rock-salt ThC, (001) face, 10.6 Å thick film; r²SCAN+SOC; γ_surf: 0.90 J/m2
trigonal intermetallic Ta5Mo (space group P-3m1), (10-10) face, 15.9 Å thick film; HSE06; DOS within ~0.2 eV of E_F: 0.881 states/eV per atom
orthorhombic K2VCl3F (space group Immm); HSE06 (remark: not the ground state); magnetization M: 0.43 μ_B/atom
tetragonal Ba2YO3F (space group P4/nmm); r²SCAN+D3(BJ); directional harmonic mean hole mass ⟨1/m_h*⟩⁻¹: 1.208 m_0
U2Fe2Sn (space group P4/mbm), (100) surface, 7.2 Å film; PBEsol+SOC (remark: doubtful); DOS within ~0.2 eV of E_F: 1.790 states/eV per atom; maximum local spin moment: 1.048 μ_B; maximum magnitude of the site-projected orbital moment: 1.049 μ_B
tetragonal vanadium niobium oxide (VNbO4) (space group P-421m); vdW-DF; calculated bandgap energy: 0.00 eV
orthorhombic strontium palladium oxide (Sr2PdO4) (space group Pbam), N-for-O substitution (next to 1 Pd), 1 out of 16; TASK; total spin moment m_s of the cell: 0.997 μ_B; maximum local spin moment: 0.663 μ_B
tetragonal cobalt gold sulfide (Co2AuS4) (space group I41/amd); MS-B86bl; DOS within ~0.4 eV of E_F: 0.375 states/eV per atom
TmNi2P2 (space group I4/mmm), (100) surface, 3.8 Å film; r²SCAN; γ_surf: 1.50 J/m2
hexagonal titanium manganese gallium carbide (TiMnGaC) (space group P63mc), neutral Ga self-interstitial, 32 atoms per supercell; HSE06; DOS within ~0.4 eV of E_F: 0.350 states/eV per atom; degree of spin polarisation around E_F: 29.91 %; maximum local spin moment: 2.823 μ_B
trigonal intermetallic Fe2Co3Ga (space group P-3m1), (10-10) face, 3.4 Å thick film; GGA-PBEsol; DOS within ~0.2 eV of E_F: 0.985 states/eV per atom; degree of spin polarisation around E_F: -48.72 %; maximum local spin moment: 2.822 μ_B
monoclinic Y4SnPTe2 (space group P2/m); HLE17; DOS within ~0.4 eV of E_F: 0.336 states/eV per atom
monoclinic Zn2ZrTi2SnO10 (space group Cm); SevenNet-0 (machine-learned potential); mean atomic volume: 12.8 A^3/atom
rhombohedral Pb4SnSe4Te (space group R-3m), (11-20) face, 6.5 Å thick film; HSE06; ionization potential (IP): 4.15 eV
tetragonal intermetallic CaLa2Pt2 (space group P4/mbm); GGA-PBEsol; DOS within ~0.2 eV of E_F: 0.789 states/eV per atom
cubic magnesium platinum palladium germanide (MgPtPdGe) (space group F-43m); r²SCAN; DOS within ~0.2 eV of E_F: 0.414 states/eV per atom; average v_F: 7.091 10⁵ m/s